CdZnTe2 (space group I-42d); r²SCAN; shear modulus: 19 GPa; Young's modulus: 50 GPa
Na2Mn2GaTe5 (space group C2); r²SCAN; density: 4.45 g/cm³; energy above competing phases: 80 meV/atom; cohesive energy: 2.92 eV/atom; states at Fermi level: 0.10 per eV per atom
trigonal Bi$_4$As$_2$S$_3$ (space group P3m1, trigonal); r2SCAN+rVV10; net moment: 0.00 μB per atom
rhombohedral Ti$_2$MoFe$_6$ (space group R$\bar{3}$m, rhombohedral); PBEsol; shear modulus: 106 GPa; Young's modulus: 273 GPa
cubic LiScSn (space group F$\bar{4}$3m, cubic); r²SCAN; density: 3.76 g/cm³; cohesive energy: 3.41 eV/atom
Na2Nb2Sb2O (space group I4/mmm); r²SCAN (remark: the magnetic order is undecided); net moment: 0.00 μB per atom
trigonal CoF$_2$ (cobalt(II) fluoride) (space group P$\bar{3}$1m, trigonal); HSE06; calculated least direct gap: 5.04 eV; density: 4.64 g/cm³ [experiment: CoF2 (tetragonal, P42/mnm): density = 4.46 g/cm³]
orthorhombic Zn$_2$O(CO$_3$) (space group Cmcm, orthorhombic); r2SCAN+rVV10; energy of formation: -1.57 eV per atom
tetragonal AgAlI$_4$ (space group I$\bar{4}$, tetragonal); HSE06; calculated least direct gap: 4.19 eV
hexagonal Y$_5$C (space group P$\bar{6}$m2, hexagonal); r²SCAN; volume: 28.2 Å³ per atom
orthorhombic AlB$_3$C$_3$ (space group Pnma, orthorhombic), compare: mixture; BEEF-vdW; formation energy in BEEF-vdW: -0.015 eV per atom; spread of the formation energy over BEEF-vdW's ensemble: 0.150 eV per atom; spread of the energy above the mixture of its competing phases: 57 meV per atom; share of the ensemble in which it lies below the mixture of its competing phases: 8 %
monoclinic Y$_2$MgSe$_4$ (space group C2/m, monoclinic); r2SCAN+rVV10 (remark: the crystal is unstable); energy to give off solid Se: 1.99 eV per Se atom
Cr2Sn2S5 (space group P1); r2SCAN+rVV10; calculated band gap: 0.83 eV
triclinic BaZrNbSe$_5$ (space group P$\bar{1}$, triclinic); r²SCAN; density: 5.11 g/cm³; energy above competing phases: 40 meV/atom; cohesive energy: 4.90 eV/atom; states at Fermi level: 0.17 per eV per atom
orthorhombic SnSi$_6$ (space group Cmmm, orthorhombic); r²SCAN; density: 3.21 g/cm³; energy above competing phases: 50 meV/atom; cohesive energy: 4.42 eV/atom; states at Fermi level: 0.10 per eV per atom
orthorhombic MnAlB$_3$O$_7$ (space group Cmme, orthorhombic); r2SCAN+U; density: 3.79 g/cm³; energy above competing phases: 62 meV/atom